Calculated properties

the reaction C2H2* → 2 CH* on Co(0001) was studied in RPBE//rev-vdW-DF2, where its intrinsic activation energy of the surface step, from the adsorbed reactant equals 1.28 eV and its Ea,app (from the gas-phase reactant) equals -0.80 eV.
The reaction O-[C3H9Si]* + SiH2(NEt2)2 → O-SiH2(NEt2)* + [C3H9Si]NEt2 (SiH2(NEt2)2 = bis(diethylamino)silane) at a full inhibitor layer of (dimethylamino)trimethylsilane (bound by SiMe3(NMe2) + H* → SiC3H9* + C2H7N; 2.8 per nm²), less one molecule per cell, on amorphous SiO2 film surface with an areal OH density of 4.1/nm² (1.45 nm² cell, gas at 10 Pa) was studied in transition-state theory on ωB97M-V//r²SCAN+rVV10 (remark: not checked against measurements; from a constrained structure, not a true saddle; one patch of a glass that a learned potential made; the slab has a lower form; with estimated vibrations), where its log10(net TOF / s⁻¹) at 150 °C, without competing reactions equals -19.4, its log10(net TOF / s⁻¹) at 250 °C, without competing reactions equals -16.4 and its log10(net TOF / s⁻¹) at 350 °C, without competing reactions equals -14.4.
Within r2SCAN, an O atom (bonded to 2 Ga and 1 Zn; 2.28 Å from the defect) at interstitial H (charge +1; as a hydroxyl; nearest metals Ga at 2.4 Å, Ga at 2.4 Å, Ga at 2.9 Å, Ga at 3.1 Å and Ga at 3.7 Å) in amorphous Ga-Zn oxide (Ga:Zn = 1:1) (remark: such values missed their lab check; a learned potential made the glass) is found to have a ¹⁷O quadrupole coupling C_Q (eQV_zz/h) of 4.22 MHz and an EFG tensor asymmetry of 0.28.
Within r²SCAN+rVV10, the etch step O3(g) → 3 O (each on 3 W) (O3 breaking its O-O bond) on clean W(110) (1.13 nm² cell) (remark: not checked against measurements) is found to have a reaction energy ΔEr from the isolated reactants to the product of -14.95 eV.
An In atom (bonded to 5 O; 3.77 Å from the defect) at an O vacancy (charge 0; the missing O was bonded to 2 In and 1 Ga; nearest metals In at 1.7 Å, Ga at 1.7 Å, In at 1.8 Å, Zn at 3.4 Å and In at 3.8 Å) in amorphous InGaZnO4 of low density (4.75 g/cm³) was studied in r2SCAN (remark: not checked against measurements; a learned potential made the glass; with the core hole its sign may differ), where its initial-state In 1s core-level shift (CLS) from the mean In binding energy in the defect-free film equals -0.14 eV and its initial-state In 1s core-level binding energy shift relative to the same atom in the defect-free structure equals 0.02 eV.
Substitutional palladium in diamond-cubic germanium (with the pure elements as reservoirs) was studied in HSE06 (remark: an unsure finite-size correction; a hybrid suits this metal reservoir poorly; not checked against measurements), where its energy of defect formation with the Fermi level at the gap centre equals 0.81 eV, its equilibrium charge state for a mid-gap Fermi level equals 0.00 e, its defect formation energy of the 0 charge state for EF at the valence band edge equals 0.81 eV, its defect formation energy of the -1 charge state for EF at the valence band edge equals 1.28 eV and its defect formation energy of the -2 charge state for EF at the valence band edge equals 2.02 eV.
Within PBE0-D3(BJ)/SMD//B3LYP-D4 with no outer waters, the aqueous conversion of [Ce(NH3)(H2O)8]³⁺ (tricapped trigonal prismatic, doublet) to [Ce(NH3)(H2O)7]³⁺ (square antiprismatic, doublet) (balanced by liquid water) (remark: not checked against measurements) is found to have a standard ΔG at 25 °C of -8.8 kJ mol⁻¹.
Within LAK on r²SCAN geometries, a Ga atom (bonded to 4 O; 2.59 Å from the defect) at interstitial H (charge -1; as H on metal; nearest metals Zn at 1.7 Å, Zn at 1.7 Å, Ga at 2.6 Å, Zn at 2.7 Å and Ga at 3.0 Å) in In-Ga-Zn oxide (amorphous, 1:3:6 metal atomic ratio) (remark: such values missed their lab check; a learned potential made the glass; usually not the lowest form at this charge) is found to have a ⁷¹Ga quadrupolar coupling constant C_Q of 19.5 MHz.
the gas-phase dissociation ZnMe2(py)⁻ → ZnMe(py) + CH3⁻ (py: pyridine) was studied in ωB97M-V//ωB97X-D3(BJ) (remark: not checked against measurements), where its dissociation energy at 0 K equals 3.36 eV.
the reaction Ru(PhEt)(chd)* → Ru(cyclo[C(CHCH3)CHCHCHCHCH])(chd)* + H* on Ru(0001) precovered with 1.3 PhEt per nm² (1.59 nm² cell, PhEt: ethylbenzene, chd: 1,3-cyclohexadiene) was studied in harmonic transition-state theory on r²SCAN+rVV10//rev-vdW-DF2 (remark: the same calculation in rev-vdW-DF2 missed its lab check on clean surfaces' barriers; may be too fast, as any rise to the separated fragments isn't counted), where its log10 kf(200 °C) in s⁻¹ equals 10.7, its log10 kf(300 °C) in s⁻¹ equals 11.2 and its log10 kf(400 °C) in s⁻¹ equals 11.5.
Within r²SCAN-D4//ωB97X-D3(BJ), the gas-phase dissociative electron attachment e⁻ + Si(CF3)F2 → SiF2 + CF3⁻ (remark: not checked against measurements) is found to have a 0 K thermochemical threshold energy of 0.06 eV.
A Zn atom (neighbours O at 1.82, 1.89 and 1.95 Å; nearest metal Ga at 2.66 Å; 2.43 Å from the defect) at an O vacancy (charge +2; the missing O was bonded to 4 Zn; nearest metals Zn at 2.4 Å, Zn at 2.5 Å, Zn at 2.5 Å, Zn at 2.7 Å and Zn at 3.6 Å) in amorphous GaZnO_x (Ga/Zn = 1/5) was studied in LAK ΔSCF on r²SCAN geometries (remark: not checked against measurements; a learned potential made the glass; without the cell's charged background, about 0.2 eV higher per unit of positive charge), where its ΔBE(Zn 2p) relative to the Zn mean in the defect-free film equals 1.19 eV.
Within transition-state theory on ωB97M-V//r²SCAN+rVV10, the reaction O-[C3H9Si]* + HfCl4 → O-HfCl3* + [C3H9Si]Cl at a full inhibitor layer of (dimethylamino)trimethylsilane (bound by SiMe3(NMe2) + H* → SiC3H9* + C2H7N; 2.7 per nm²), less one molecule per cell, on amorphous MoO3 with 4.1 × 10¹⁴ OH/cm² (model of Mo native oxide) (1.46 nm² cell, gas at 10 Pa) (remark: not checked against measurements; one patch of a glass that a learned potential made; with estimated vibrations) is found to have a log10(net TOF / s⁻¹) at 150 °C, without competing reactions of -10.6, a log10(net TOF / s⁻¹) at 250 °C, without competing reactions of -7.6 and a log10(net TOF / s⁻¹) at 350 °C, without competing reactions of -6.4.
Within r²SCAN+rVV10 on rescaled rev-vdW-DF2 geometries, subsurface interstitial H under the Ru/Si-terminated CsCl-type RuSi(110) surface (the most weakly bound atom of an adsorbed layer of 9.6 H atoms/nm² (7 per cell), with the others left on the surface, most stable site 2.15 to 4.3 Å deep) (remark: the same calculation in rev-vdW-DF2 missed its lab check on pure metals) is found to have an energy with respect to surface-adsorbed H of 1.84 eV.
Within DD-r²SCAN, O on C's site next to a vacancy of Si in 4H-SiC in P63mc (on the hexagonal site of C and the quasi-cubic site of Si, net spin 2 μB at charge 0 and 1 μB at charge -1) (remark: such values missed their lab check) is found to have a spectral width of the emission at T = 0 K (e⁻ capture, initial q = 0) of 0.37 eV and an emission FWHM at 0 K for hole capture in charge state -1 of 0.38 eV.
the gas-phase silylation MoOCl3 + Si2H6 → MoO(SiH3)Cl2 + SiH3Cl was studied in PW6B95-D3(BJ)//ωB97X-D3(BJ) (remark: not checked against measurements), where its enthalpy of activation at 298 K (doublet pathway, from separated reactants) equals 72.1 kJ mol⁻¹.
Within ωB97M-V//r²SCAN+rVV10, (cyclopentadienyl)tris(dimethylamido)hafnium adsorbed on AlN(0001) with 3/4 ML NH2 and 1/4 ML NH3 on the top-layer Al atoms (1.00 nm² cell) (remark: not checked against measurements; the polar slab has an unscreened field) is found to have a molecular adsorption energy (negative if bound) of -0.91 eV.
Ca on In's site in zinc-blende InP in F-43m (in the growth that favours it most, with chemical potentials relative to the elements of -2.42 eV for Ca and -0.47 eV for In) was studied in r²SCAN+rVV10 with HSE06 band edges (remark: not checked against measurements), where its defect formation energy of the +1 charge state for EF at the valence band edge equals 3.04 eV, its defect formation energy of the 0 charge state for EF at the valence band edge equals 2.33 eV, its defect formation energy of the -1 charge state for EF at the valence band edge equals 2.41 eV and its energy of defect formation with the Fermi level at the gap centre equals 1.71 eV.
a 5-layer stack of BN in Ab Bc Ca Bc Ab stacking (sites lettered from the bottom, anions in capitals) was studied in rev-vdW-DF2 (remark: not checked against measurements), where its perpendicular separation of neighbouring atomic planes across the gap between layers 1 and 2 from the bottom equals 3.272 angstrom, its perpendicular separation of neighbouring atomic planes across the gap between layers 2 and 3 from the bottom equals 3.261 angstrom, its perpendicular separation of neighbouring atomic planes across the gap between layers 3 and 4 from the bottom equals 3.261 angstrom and its perpendicular separation of neighbouring atomic planes across the gap between layers 4 and 5 from the bottom equals 3.272 angstrom.
Within HSE06, polar orthorhombic (Pca21) ZrO2 (stress-free, single domain, axis 1 the long one and 3 along the polarization as counted from fluorite) (remark: not checked against measurements) is found to have an elastic stiffness C44 of 90 GPa, an elastic stiffness C55 of 84 GPa and an elastic stiffness C66 of 123 GPa.
the gas-phase reaction TiF2Cl2 → TiFCl2 + F was studied in a collision-limit estimate on ωB97M(2)//PBE0-D3(BJ) (remark: not checked against measurements), where its log10 of the upper limit to the high-pressure-limit rate constant (s⁻¹) at 200 °C equals -41.4, its log10 of the upper limit to the high-pressure-limit rate constant (s⁻¹) at 300 °C equals -31.1 and its log10 of the upper limit to the high-pressure-limit rate constant (s⁻¹) at 400 °C equals -24.0.
CH3F adsorbed on the Al-terminated (110) surface of γ-TiAl was studied in rev-vdW-DF2, where its d_min(F–Al), adsorbate F to surface Al equals 2.24 angstrom, its maximum C-H bond length within the adsorbate equals 1.10 angstrom and its C-F bond length of the adsorbed species equals 1.44 angstrom.
Within ωB97M-V//ωB97X-D3(BJ), a gas-phase ligand-exchange intermediate (reactants Al(CH3)2Cl + AlH3, products AlH(CH3)Cl + AlH2(CH3)) (singlet, with both the old and the new bonds) (remark: not checked against measurements) is found to have a ΔH_298 with respect to the isolated reactants of -102.9 kJ mol⁻¹.
Within B2GP-PLYP-D3(BJ)//ωB97X-D3(BJ), gaseous TiEtCl⁻ (quartet, rearranged, anion of: chloro(ethyl)titanium) (remark: the doublet is spin-contaminated, so the true gap may differ much; a ground state's spin is unsure) is found to have an electronic energy of the S = 1/2 state relative to the S = 3/2 state of 0.13 eV.